| Crystal | Symmetry | Theory | Gap slope with pressure [meV/GPa] | Theoretical gap slope with log volume [eV] | Theoretical least direct gap slope with log volume [eV] | Hydrostatic bulk modulus [GPa] |
|---|---|---|---|---|---|---|
| Ca3Hf3MoN8 | R-3m, #166 | DFT-r2SCAN | -6.7 | 1.14 | 1.14 | 169 |